Simulation summary

silicon (Si), Mn at a substitutional site, charge -2, spin 5/2, about Td symmetry, nucleus: Si with 4 Si at 2.35 to 2.36 Å, 7.71 Å from the atom with the most spin, mean of 12 alike
functional: PBEsol on HSE06 geometries
net spin on the atom (in its Voronoi cell): 0.010 electrons

monoclinic zirconium dioxide, Sb atom occupying a Zr lattice site, charge state +1
functional: DFT-r2SCAN
remark: such values missed their lab check, which had only other elements
initial-state Zr 3d binding-energy shift from the perfect crystal (one atom 3.3 Å from the defect's centre): 0.17 eV
initial-state Zr 3d binding-energy shift from the perfect crystal (one atom 3.4 Å from the defect's centre): 0.27 eV
initial-state Zr 3d binding-energy shift from the perfect crystal (mean over 2 atoms 3.5 Å from the defect's centre): 0.21 eV
initial-state Zr 3d binding-energy shift from the perfect crystal (one atom 3.6 Å from the defect's centre, the lower in value of 2 sorts there): 0.03 eV
initial-state Zr 3d binding-energy shift from the perfect crystal (one atom 3.6 Å from the defect's centre, the higher in value of 2 sorts there): 0.09 eV
initial-state Zr 3d binding-energy shift from the perfect crystal (one atom 3.9 Å from the defect's centre): 0.35 eV

Tl (Fm-3m), r2SCAN structure
functional: LAK + Boltzmann transport with a constant mean free path
remark: not checked against measurements; the lattice has imaginary phonons at 295 K in one or more functionals
transverse orbital magnetoresistance Δρ/ρ (averaged over three axes, with field times mean free path at 100 T nm): 0.50 %
transverse orbital magnetoresistance Δρ/ρ (averaged over three axes, with field times mean free path at 1000 T nm): 17 %
longitudinal orbital magnetoresistance Δρ/ρ (averaged over three axes, with field times mean free path at 100 T nm): 0.35 %
longitudinal orbital magnetoresistance Δρ/ρ (averaged over three axes, with field times mean free path at 1000 T nm): 8.7 %

amorphous Si4O5N2, reaction Si-N + NH3 → Si-NH2 + H-N of one molecule with one Si-N bond, at one 1.71 Å bond picked as typical, with the attacked Si bonded to 1 O and 3 N, and the leaving N to 3 Si at angles of 113° and 119° to the bond
functional: PBE0-D3(BJ) on r²SCAN+rVV10 geometries
remark: a learned potential made the glass; the attacked bond doesn't fully break
calculated gap of the cell at Γ (at the transition state): 5.95 eV
calculated gap of the cell at Γ (in the product): 5.63 eV

Σ13 (510)[001] symmetric tilt grain boundary in fluorite CoSi2
functional: r²SCAN + Landauer transport
remark: this method missed its lab check on pure metals' clean boundaries
specific resistance of one spin channel alone (spin up): 3.20 fΩ m²
specific resistance of one spin channel alone (spin down): 2.93 fΩ m²

amorphous SiO₂ (densified) containing one interstitial Mg atom, total charge +2, sample mean over the set of cells
functional: PBEsol on r²SCAN geometries
remark: not checked against measurements; the glass is a bond-switching model
barrier to migrate 10 Å from its lowest site: 1.23 eV

the gas-phase dissociative ionization e⁻ + TeCl(NMe2) → TeCl⁺ + NMe2 + 2 e⁻
functional: B2GP-PLYP-D3(BJ)//ωB97X-D3(BJ)
remark: not checked against measurements
thermochemical threshold energy at 0 K: 10.82 eV

B₂CaRh₃ (P6/mmm, No. 191), cell and coordinates from the r²SCAN meta-GGA
functional: HSE06 + Boltzmann transport with a constant mean free path
remark: the same calculation in r2SCAN missed its lab check; a component's sign depends on the scattering that is assumed
ordinary weak-field Hall coefficient at 295 K (negative if electron-like) (field along a): 2.66 ×10⁻¹⁰ m³/C
ordinary weak-field Hall coefficient at 295 K (negative if electron-like) (field along c): 3.10 ×10⁻¹⁰ m³/C
ordinary weak-field Hall coefficient at 295 K (negative if electron-like) (averaged over directions): 2.81 ×10⁻¹⁰ m³/C

α-cristobalite SiO₂ (101) with silanol number α_OH = 4.9 nm⁻² (single silanols), Cl atom (bonded to Al; accepting an H bond from O; one of 2 alike) of intact adsorbed AlCl3, coverage = 0.61/nm2
functional: r²SCAN ΔSCF on r²SCAN+rVV10 geometries
remark: its lab check passed, but had no case like this
core-level Cl 2p3/2 binding energy (from the vacuum level of the adsorbate-free surface, calibrated to one measured line): 205.03 eV

gaseous CrO2F2, name: difluorodioxochromium
functional: ωB97X-D3(BJ)
Cr-O distance (center to ligand): 1.530 Å
Cr-F distance (center to ligand): 1.706 Å
F-Cr-F angle: 110 degrees
F-Cr-O angle: 110 degrees
O-Cr-O angle: 108 degrees

silicon (space group Fd-3m) substitutionally doped with aluminum to 2.3×10²⁰ atoms/cm³ (0.463 atomic percent), periodically doped with neutral impurities, r2SCAN cell parameters from before doping, excluding SOC
functional: TASK on r²SCAN geometries
remark: not checked against measurements
number of free holes per dopant: 1

amorphous InGaZnO_x (In/Ga/Zn molar ratio 2/1/1), O atom (bonded to 2 In and 1 Zn; 1.97 Å from the defect) at interstitial H (charge -1; as a hydroxyl; nearest metals Ga at 2.4 Å, In at 2.7 Å, In at 2.9 Å, Zn at 2.9 Å and In at 3.1 Å)
functional: DFT-r2SCAN
remark: such values missed their lab check; a learned potential made the glass; the structure isn't a minimum in HSE06; it may ionize in a larger cell; metals trap two of the electrons, and in HSE06 such forms are almost never as stable as charge +1; includes a lasting rearrangement of the glass
quadrupole coupling C_Q of ¹⁷O: 4.69 MHz
field-gradient asymmetry η: 0.61

adlayer of vtms on Al-terminated θ-CuAl2(001), 1.46 nm² cell, vtms: vinyltrimethylsilane, SiC5H12
functional: RPBE//rev-vdW-DF2
remark: not checked against measurements
mean adsorption energy per adsorbate (negative if bound) (0.7 per nm²): -0.54 eV
mean adsorption energy per adsorbate (negative if bound) (1.4 per nm²): -0.47 eV
mean adsorption energy per adsorbate (negative if bound) (2.1 per nm²): -0.32 eV
mean adsorption energy per adsorbate (negative if bound) (2.7 per nm²): -0.22 eV

aqueous cleavage of the Si-O bond of C6H18O3Si3 (SMILES C[Si]1(C)O[Si](C)(C)[O:2][Si:1](C)(C)O1, between its mapped atoms) by OH⁻, 3 extra explicit H2O, [etchant] = 1 M, associative pathway
functional: ωB97M-V/C-PCM//B3LYP-D4
remark: this method missed its lab check
Gibbs energy of the reactant complex relative to the separated reactants (25 °C): 50.7 kJ/mol
Gibbs energy of the first transition state relative to the separated reactants (Si-O forms, 25 °C): 67.6 kJ/mol
Gibbs energy of the intermediate relative to the separated reactants (adduct, 25 °C): 57.2 kJ/mol
Gibbs energy of the second transition state relative to the separated reactants (Si-O breaks, 25 °C): 71.4 kJ/mol
Gibbs energy of the product complex relative to the separated reactants (25 °C): 0.9 kJ/mol

B₄Nb₃ (Immm, No. 71)
functional: optB88-vdW//rev-vdW-DF2
remark: not checked against measurements
harmonic enthalpy of formation at 298 K: -0.752 eV/atom

zinc-blende GeSi (F4̄3m, No. 216), vacant Ge site paired with a vacant Si site, ordered alloy, ground-state structure in each charge state
functional: DFT-HSE06
remark: the spin is unsure; not checked against measurements
transition level above valence band (-2/-3): 1.06 eV
pressure coefficient of the transition level's height above the valence band (-2/-3): -51 meV/GPa
pressure coefficient of the transition level's depth below the conduction band (-2/-3): 33 meV/GPa